Crystal  Space group  System  Theory  ⟨δ⟩ relative to InSb [mm/s]
Ti₃Pd₄Sb₄  #6  antimony-121 Mössbauer spectra  r²SCAN  1.63
RbBa₄Sb₃O  #140  antimony-121 Mössbauer spectra  r2SCAN+rVV10  0.80
BaPdAgSb2  P4/nmm  121Sb Mössbauer spectrum  r2SCAN+rVV10  -0.23
YCo₂Sb₂  #129  antimony-121 Mössbauer spectra  r²SCAN  2.17
Ba₆Sb₃O  #36  antimony-121 Mössbauer spectra  r2SCAN+rVV10  1.05